r²SCAN+rVV10 gives RbMnScSe3 (Cmcm) a magnetic moment of 0.00 Bohr magnetons per atom. r²SCAN+U gives K3Li2VF8 (P-3m1) a magnetic moment of 0.14 Bohr magnetons per atom. r²SCAN predicts that Be2AmSi2O7 (Pmn21) has a magnetic moment of 0.58 Bohr magnetons per atom. r²SCAN+U+rVV10 predicts that Tl2Cu(SeO3)2 (C2/m) has a magnetic moment of 0.00 Bohr magnetons per atom. r²SCAN+rVV10 gives C15H17ClCuN2O2 (P-1) a magnetic moment of 0.00 Bohr magnetons per atom. r²SCAN predicts that CsNi(CN)2Br (I4/mmm) has a magnetic moment of 0.00 Bohr magnetons per atom. r²SCAN+U predicts that Ca2NiIrO6 (C2/m) has a magnetic moment of 0.00 Bohr magnetons per atom. r²SCAN+U gives Mn3OF5 (P-1) a magnetic moment of 1.56 Bohr magnetons per atom. r²SCAN predicts that Ti2CoNi9 (P4/mmm) has a magnetic moment of 0.36 Bohr magnetons per atom. r²SCAN+U+rVV10 gives TlBiCoCl6 (P312) a magnetic moment of 0.33 Bohr magnetons per atom. r²SCAN gives Cr9FeB6 (I4/m) a magnetic moment of 0.00 Bohr magnetons per atom. r²SCAN predicts that Rh2FeIn (P4/mmm) has a magnetic moment of 0.00 Bohr magnetons per atom. r²SCAN+U predicts that K3Ti8O17 (Cm) has a magnetic moment of 0.04 Bohr magnetons per atom. r²SCAN gives Sc2FeSi2 (Immm) a magnetic moment of 0.00 Bohr magnetons per atom. r²SCAN gives FeIrS4 (P21/c) a magnetic moment of 0.07 Bohr magnetons per atom. r²SCAN predicts that Ta2VMn (P4/mmm) has a magnetic moment of 0.00 Bohr magnetons per atom. r²SCAN gives Ag6RhF12 (R-3) a magnetic moment of 0.16 Bohr magnetons per atom. r²SCAN gives Tl3MnCr3Se8 (R-3m) a magnetic moment of 0.81 Bohr magnetons per atom. r²SCAN+U predicts that In2NpBr4Cl2 (C2/m) has a magnetic moment of 0.33 Bohr magnetons per atom. r²SCAN gives Ba4Th3PuN8 (R-3m) a magnetic moment of 0.25 Bohr magnetons per atom. r²SCAN+U gives Cs4PuF7 (C2/m) a magnetic moment of 0.42 Bohr magnetons per atom. r²SCAN+rVV10 predicts that Fr2CrVS4 (Fddd) has a magnetic moment of 0.00 Bohr magnetons per atom. r²SCAN+rVV10 gives K4(O2)Br3 (C2/c) a magnetic moment of 0.11 Bohr magnetons per atom. r²SCAN+U predicts that LiCuInF6 (P42nm) has a magnetic moment of 0.00 Bohr magnetons per atom.